Computed values

Mo substituting for Si in SiC2N4 in Pn-3m (1 in 8) was studied in HISS (remark: doubtful), where its theoretical widest DOS gap near the Fermi level EF equals 3.058 eV.

S substituting for Se (3-fold site) in Cs2BaCd2Se4 in C2/m (1 in 12) was studied in HSE06, where its theoretical widest DOS gap near the Fermi level EF equals 2.388 eV and its theoretical gap between the highest occupied and lowest unoccupied levels equals 2.388 eV.

S substituting for P (site 3 of 3) in CuSi2P3 in Cc (1 in 18) was studied in PBEsol, where its theoretical widest DOS gap near the Fermi level EF equals 0.278 eV and its theoretical gap between the highest occupied and lowest unoccupied levels equals 0.000 eV.

Within HSE06, a neutral silicon antisite on the magnesium site in monoclinic Mg2GeSiO6 in P21/c (40-atom cell) is found to have a theoretical widest DOS gap near the Fermi level EF of 3.685 eV and a theoretical gap between the highest occupied and lowest unoccupied levels of 2.153 eV.